First-principles data

Within DFT-PBEsol, In3AlN3As [Pm, No. 6] (+2.4% biaxial strain in the (100) plane, other dimensions held) is found to have a strain energy E_s of 14.65 meV atom⁻¹ and a mean in-plane stress σ_∥ (positive = tensile) of 5.663 GPa.